Computed values

Si: the Si(001) surface with 1 Ge, 4 O and 1 H added, and 1 Si removed, structure 9bde16 | r2SCAN | energy difference ΔE with respect to the starting configuration -1.31 eV
In2O3: In2O3 with 3 O removed, in charge state +2, structure 974b9d | PBEsol | energy difference ΔE with respect to the starting configuration 0.04 eV
HfO2: monoclinic HfO2 with 2 F and 1 N added, and 2 O removed, in charge state −1, structure da84a0 | r2SCAN | energy difference ΔE with respect to the starting configuration -0.23 eV
GaN: GaN with 2 C added and 1 N removed, structure 46fb1d | PBEsol | energy difference ΔE with respect to the starting configuration -0.46 eV
Ru: the Ru(0001) surface with 2 C and 2 O added, structure ad321a | PBEsol | energy difference ΔE with respect to the starting configuration -0.77 eV
TiN: the TiN(001) surface with 1 Cl, 1 O and 1 Ti added, structure a3fd1b | PBEsol | energy difference ΔE with respect to the starting configuration -1.41 eV
GaSb: GaSb with 2 Si added, and 1 Ga and 2 Sb removed, in charge state −2, structure 8c1900 | r2SCAN | energy difference ΔE with respect to the starting configuration -1.14 eV
SiO2: α-quartz with 2 N and 1 O added, structure 1d3eb5 | r2SCAN | energy difference ΔE with respect to the starting configuration -10.25 eV